| crystal | space group | case | expt. | theory | remark | total magnetic moment per atom [Bohr magnetons per atom] |
|---|---|---|---|---|---|---|
| L10 CoFe | P4/mmm | - | CoFe (Pm-3m): saturation moment per atom 2.4 μB (nearly complete atomic order) | r²SCAN+rVV10 | - | 0.6 |
| cubic PtIrCu2 | Fm-3m | same cell size and shape as PtAgCu2 | - | TM | - | 0.3 |
| cubic Ni4MnGe3 | Im-3m | - | - | optB86b-vdW | not the ground state | 0.5 |
| tetragonal CaMn2Sn2 | I4/mmm | - | - | PBEsol+SOC | - | 0.0 |
| trigonal Ti5CrSe6 | P-31m | - | - | r²SCAN | doubtful: it relaxed to a cell whose proportions differ from the given one's by over 8% | 0.1 |
| monoclinic MgCdVO4 | Cm | - | - | HSE12 | - | 0.1 |
| cubic LaFeF6 | Fm-3m | - | - | PBEsol+U | - | 0.6 |
| cubic MnNi7 | Fm-3m | -0.75% isotropic strain within the (001) plane | - | PBEsol | - | 1.0 |
| tetragonal Sr4CoAu | P4/mmm | - | - | r²SCAN | - | 0.3 |
| orthorhombic MnPt2 | Immm | same cell size and shape as VPt2 | - | LDA | - | 1.0 |
| magnetite (iron(II,III) oxide) | Fd-3m | under 20 GPa | Fe3O4 (magnetite, Fd-3m) at ambient pressure: saturation moment per atom 0.583 μB (saturation moment per formula unit) | AM05 | doubtful: the run may have ended in a false, metastable or unconverged electronic or spin state | 0.9 |
| tetragonal GdZn2Al2 | I4/mmm | - | - | HSE06 | - | 1.4 |